ordered Hf0.5Zr0.5O2 (Pc, #7), pair made of a substitutional La impurity at the Hf site and H at an interstitial site (La_Hf–H_i), polar orthorhombic phase, Hf and Zr in alternate (001) planes, charge +1, spin 1/2, about C1 symmetry, nucleus: Zr with 7 O at 2.02 to 2.30 Å, 4.01 Å from the atom with the most spin | HSE06 (remark: a lower, rearranged state exists) | ⁹¹Zr quadrupole coupling constant CQ: 25.7 MHz | asymmetry of the EFG tensor: 0.40 | local spin population from Voronoi analysis: 0.008 electrons | PAW-sphere s spin population of the atom: 0.002 electrons | local p-channel spin population (PAW-sphere projection): 0.003 electrons | d contribution to the site's PAW-sphere spin magnetisation: 0.002 electrons
baddeleyite (ZrO2), pair made of a substitutional C impurity at the O site and a substitutional Mg impurity at the Zr site (CO–MgZr), charge -1, spin 1/2, on the O site with 3 Zr at a mean 2.09 Å, about C1 symmetry, nucleus: Zr with 6 O at 2.10 to 2.29 Å and 1 C at 2.38 Å, 2.38 Å from the atom with the most spin | HSE06 (remark: this charge is never the stable one) | ⁹¹Zr quadrupole coupling constant CQ: -47.3 MHz | asymmetry of the EFG tensor: 0.44 | local spin population from Voronoi analysis: 0.087 electrons | PAW-sphere s spin population of the atom: 0.013 electrons | local p-channel spin population (PAW-sphere projection): 0.004 electrons | d contribution to the site's PAW-sphere spin magnetisation: 0.055 electrons